Calculated properties

## Si: silicon with 3 B added and 1 Si removed, in charge state −1, structure 41cbb6
PBEsol results
E − E_initial: -0.24 eV

## Al2O3: α-Al2O3 with 1 Hf and 1 Mg added, and 3 Al removed, in charge state −1, structure f4b146
PBEsol results
E − E_initial: 0.18 eV

## HfO2: polar orthorhombic HfO2 with 4 C and 1 N added, and 3 O removed, in charge state +1, structure dc08b4
PBEsol results
E − E_initial: 0.00 eV

## SiO2: α-quartz with 2 N and 1 O added, structure a2410e
PBEsol results
E − E_initial: 0.22 eV

## ZrO2: monoclinic ZrO2 with 3 C and 1 H added, and 2 O removed, in charge state +1, structure 01695b
PBEsol results
E − E_initial: -4.69 eV

## TiN: the TiN(001) surface with 1 O, 1 Si, 2 Ti and 2 H added, and 1 N removed, structure f0c7b1
r²SCAN results
E − E_initial: -3.07 eV

## Ge: the Ge(001) surface with 3 O and 1 P added, structure 981a0e
r²SCAN results
E − E_initial: -0.70 eV

## C: diamond with 3 C removed, in charge state −1, structure 33055c
r²SCAN results
E − E_initial: -1.39 eV

## GaN: GaN with 1 C and 1 Mg added, and 2 Ga and 1 N removed, in charge state −2, structure 13ad77
PBEsol results
E − E_initial: -0.36 eV

## BN: monolayer hexagonal BN with 3 C added and 2 N removed, structure 7f20fc
PBEsol results
E − E_initial: -3.92 eV

## InP: InP with 1 Si and 2 H added, and 2 In removed, structure 712825
PBEsol results
E − E_initial: 0.48 eV

## MgO: MgO with 2 B, 1 C and 2 O added, and 2 Mg removed, structure 5e1156
PBEsol results
E − E_initial: 0.18 eV

## AlN: AlN with 1 C and 2 O added, and 2 N removed, in charge state −2, structure 2636e6
r²SCAN results
E − E_initial: -0.67 eV